Computed values

Compound; System; Method; Result
gaseous NbH⁺; quartet, cation of: niobium monohydride; ωB97X-D3(BJ); Nb-H distance 1.726 Å
exchange reaction NbI5(g) + BH3(g) → NbHI4(g) + BH2I(g); -; ωB97X-D3(BJ); "Nb-H distance (new bond in the first product) 1.69 Å; Nb-H Mayer bond order (new bond in the first product) 0.92; Hirshfeld charge on the Nb in the first product 0.45 e; B-I distance (new bond in the second product) 2.10 Å; B-I Mayer bond order (new bond in the second product) 1.36; Hirshfeld charge on the B in the second product 0.12 e"
exchange reaction Nb(CH3)3Cl2(g) + Si2H6(g) → NbH(CH3)2Cl2(g) + CH3SiH2SiH3(g); -; ωB97X-D3(BJ); "Nb-H distance (new bond in the first product) 1.72 Å; Nb-H Mayer bond order (new bond in the first product) 0.97; Hirshfeld charge on the Nb in the first product 0.74 e; Si-C distance (new bond in the second product) 1.88 Å; Si-C Mayer bond order (new bond in the second product) 1.11; Hirshfeld charge on the Si at the reaction site in the second product 0.23 e"
the gas-phase ligand exchange NbI5 + AlH3 → NbHI4 + AlH2I; -; ωB97X-D3(BJ); "Nb-H distance (new bond in the first product) 1.69 Å; Nb-H Mayer bond order (new bond in the first product) 0.92; Hirshfeld charge on the Nb in the first product 0.45 e; Al-I distance (new bond in the second product) 2.45 Å; Al-I Mayer bond order (new bond in the second product) 1.20; Hirshfeld charge on the Al in the second product 0.46 e"
gaseous NbH3⁻; quartet, anion of: niobium trihydride; ωB97X-D3(BJ); "Nb-H distance (center to ligand) 1.872 Å; smallest H-Nb-H angle 115 degrees; largest H-Nb-H angle 116 degrees"